Crystal; Functional; O₂ dissociation energy barrier ΔE‡ [eV]; Dissociative adsorption energy of O₂ [eV]; Electron work function prior to the arrival of O₂ [eV]
O2 on a monolayer of Pt on Ru(0001), with oxygen at 1/4 ML; the mean of r²SCAN and BEEF-vdW; 1.29; 0.63; 6.14
O₂ with 1/4 ML coadsorbed O on a single-layer Ru film on Re(0001); the mean of r²SCAN and BEEF-vdW; 0.00; -4.15; 5.02